Computed values

At the DFT-r2SCAN level, monoclinic V8CrMo3 (C2/m) ((100)-plane biaxial strain: +1%) shows an average volume per atom of 13.8 Å³ per atom.